Computed values

compound & space group & functional & result \\
\hline
Y$_6$SnSe$_3$S$_2$ & C2/m & r2SCAN meta-GGA & density of states at the Fermi level with spin-orbit coupling 0.33 per eV per atom \\
Cu$_3$AuAl$_2$ & I4$_1$/amd & r2SCAN meta-GGA & d$_{NN}$(Cu–Cu) 2.52 Å; d$_{NN}$(Cu–Al) 2.64 Å; d$_{NN}$(Cu–Au) 2.64 Å \\
Ce$_2$SCl$_4$ & C2/c & r2SCAN+U & computed minimum direct energy gap 1.87 eV \\
Zr$_4$PN$_2$S & P-6m2 & r2SCAN meta-GGA & zirconium 4d occupation number per atom 2.8; Zr 4d-band center vs. E$_F$ (occupied states) -3.61 eV; phosphorus 3p occupation number per atom 3.8; P 3p-band center vs. E$_F$ (occupied states) -3.57 eV; nitrogen 2p occupation number per atom 4.1; N 2p-band center vs. E$_F$ (occupied states) -5.46 eV \\